Computed values

- Bi14O16(SeO4)5 (C2), interstitial Bi, in equilibrium with the phases into which the crystal would decompose: r²SCAN with HSE06 band edges formation energy ΔEf with the Fermi level at the center of the bandgap 4.24 eV
- Ge7Si25 (P1, #1), P(Ge), 1a (0.87, 0.37, 0.75): r²SCAN with HSE06 band edges (0/+1) thermodynamic transition level above the valence band edge 1.04 eV, (0/+1) thermodynamic transition level below the conduction band edge 0.03 eV